Computed values

| Crystal | Space group | System | Functional | Remark | Result |
|---|---|---|---|---|---|
| trigonal CaGe₂ScZn₂ | P3̄m1 | fixed CaScCu₂Ge₂ cell | DFT (PBEsol) | - | D(E) averaged from about 0.2 eV below to about 0.2 eV above EF 0.370 states/eV per atom |
| trigonal Al₂C₂Cr₃Mo | P3m1 | (101̄0) plane strained biaxially by +0.5% | hybrid DFT (HSE06) | - | D(E) averaged from about 0.2 eV below to about 0.2 eV above EF 0.333 states/eV per atom; elastic strain energy 0.782 meV atom⁻¹; direction-averaged in-plane stress σip (positive for tension) 2.332 GPa |
| Zr5Zn2Al | I4/mmm | - | DFT (PBEsol) | - | D(E) averaged from about 0.2 eV below to about 0.2 eV above EF 0.864 states/eV per atom; Voigt–Reuss–Hill shear modulus 42.70 GPa; Young's modulus (Voigt–Reuss–Hill average) 113.2 GPa; single-crystal elastic constant C11 154.3 GPa; single-crystal elastic constant C12 75.88 GPa; single-crystal elastic constant C13 95.71 GPa |
| tetragonal ordered YTa₀.₅Nb₀.₅Sn | P4̄m2 | - | DFT (r2SCAN) | - | D(E) averaged from about 0.2 eV below to about 0.2 eV above EF 0.943 states/eV per atom |
| tetragonal Bi₂GeHg | I4̄2d | uniaxial strain ∥ [110]: +1.6% | DFT (PBEsol) | - | D(E) averaged from about 0.2 eV below to about 0.2 eV above EF 0.190 states/eV per atom; elastic strain energy 1.055 meV atom⁻¹; longitudinal stress in uniaxial tension (+) or compression (−) 0.582 GPa |
| trigonal EuSb₂Zn₂ | P3̄m1 | - | rMS-RPBEl | - | D(E) averaged from about 0.2 eV below to about 0.2 eV above EF 0.710 states/eV per atom; DOS spin polarization near EF 91.60 %; max. atomic spin moment ms 6.610 μB |
| tetragonal MnPSr | P4/nmm | - | PBEsol+SOC | - | D(E) averaged from about 0.2 eV below to about 0.2 eV above EF 0.646 states/eV per atom; max. atomic spin moment ms 1.544 μB; largest magnitude of the atomic orbital moment μL 0.022 μB |
| orthorhombic OPb₂S | Pmma | - | SCAN | - | D(E) averaged from about 0.2 eV below to about 0.2 eV above EF 0.030 states/eV per atom |
| hexagonal MnP₂W | P6₃/mmc | - | hybrid DFT (HSE06) | - | D(E) averaged from about 0.2 eV below to about 0.2 eV above EF 0.295 states/eV per atom; max. atomic spin moment ms 2.821 μB |
| tetragonal W | I4/mmm | - | WC | - | D(E) averaged from about 0.2 eV below to about 0.2 eV above EF 0.736 states/eV per atom; average electron speed at the Fermi level 6.961 10⁵ m/s |
| cubic Ni₄RhTa | F4̄3m | - | r²SCAN-L | - | D(E) averaged from about 0.2 eV below to about 0.2 eV above EF 1.094 states/eV per atom |
| orthorhombic AlCoMoRu | Pmmm | - | PBEsol+SOC | - | D(E) averaged from about 0.2 eV below to about 0.2 eV above EF 0.629 states/eV per atom; max. atomic spin moment ms 1.187 μB; largest magnitude of the atomic orbital moment μL 0.042 μB |
| MgNbFe2 | Fm-3m | - | DFT (r2SCAN) | - | D(E) averaged from about 0.2 eV below to about 0.2 eV above EF 1.214 states/eV per atom; average electron speed at the Fermi level 2.004 10⁵ m/s; DOS spin polarization near EF -41.99 %; max. atomic spin moment ms 2.899 μB |
| rhombohedral C₃Pb₃Si₄ | R3m | - | WC | doubtful | D(E) averaged from about 0.2 eV below to about 0.2 eV above EF 0.257 states/eV per atom |
| C15 Al₂Sc | Fd3̄m | fixed UAl₂ cell | PBEsol+SOC | - | D(E) averaged from about 0.2 eV below to about 0.2 eV above EF 0.641 states/eV per atom |
| W3Au | Pm-3n | +1.6% uniaxial strain along [111], other dimensions held | AM05 | doubtful | D(E) averaged from about 0.2 eV below to about 0.2 eV above EF 0.638 states/eV per atom |